When ZnN2O6 [Pa-3] (+1.5% uniaxial strain along [111]) is calculated with DFT-PBEsol, the electron effective mass is 6.08 m_e.
We ran vdW-DF-cx on monoclinic GeSi<sub>2</sub>N<sub>4</sub> [Pm] (under biaxial strain of -1% in the (001) plane) and found that its electron effective mass is 0.47 m_e.
When Ba2ZrSnO6 [P4/mmm] (+2.4% biaxial strain in the (110) plane, other dimensions held) is calculated with DFT-PBEsol, the mean distance to the nearest neighbour is 2.270 Å, the shortest distance from Zr to its first shell of neighbours is 2.080 Å and the longest distance from Zr to its first shell of neighbours is 2.136 Å.
When Au4OS [P-43m] is calculated with PBE+U, the volume is 22 Å³/atom.
When thortveitite-type Y<sub>2</sub>Si<sub>2</sub>O<sub>7</sub> (uniaxial strain ∥ [001]: +1.6%) is calculated with DFT-PBE, the longest distance from O to its first shell of neighbours is 1.652 Å and the mean transverse strain is -0.522 %.
We ran DFT (LDA) on monoclinic Cs<sub>2</sub>LiGaH<sub>4</sub>F<sub>2</sub> [C2/m] (uniaxial strain ∥ [001]: +2%) and found that its electron effective mass is 0.55 m_e.
We ran DFT-PBEsol on FePb2TaO6 [C2/m] and found that its volume is 13 Å³/atom.
We ran DFT-PBEsol on rhombohedral KS<sub>3</sub>Cl [R3m] (remark: doubtful) and found that its electron effective mass is 2.27 m_e.
We ran DFT-r2SCAN on BaCaZr2O6 [I-42m] and found that its volume is 14 Å³/atom.
When tetragonal Cs<sub>2</sub>BaSnBr<sub>2</sub>Cl<sub>4</sub> [I4/mmm] is calculated with DFT-r2SCAN, the electron effective mass is 0.56 m_e.
We ran HSE03 on anatase TiO2 [I41/amd] (at 6 GPa) and found that its calculated smallest direct gap is 3.764 eV. As measured, TiO2 (anatase, I41/amd) at ambient pressure has a smallest direct gap of 3.5 eV.
We ran PW91 on a sheet of VHfS2Se2 and found that its magnetic moment is 0.2 μB/atom.
When tetragonal LaMnAu<sub>2</sub> [P4/mmm] is calculated with DFT-r2SCAN, the magnetic moment is 1.1 μB/atom.
When PtPdSi2 [Pmn21] is calculated with DFT (LDA) (remark: doubtful: it includes the strain energy of another functional's geometry), the energy relative to the P21/m order is 2.916 meV/atom.
When trigonal Zn<sub>2</sub>SSe [P3m1] (under biaxial strain of -1.6% in the (0001) plane) is calculated with DFT-PBEsol, the electron effective mass is 0.13 m_e.
When Sr6CN2Te [P4/mmm] is calculated with WC (remark: doubtful: the gap is so narrow that the bands may be crossed or inverted), the calculated band gap is 0.1 eV.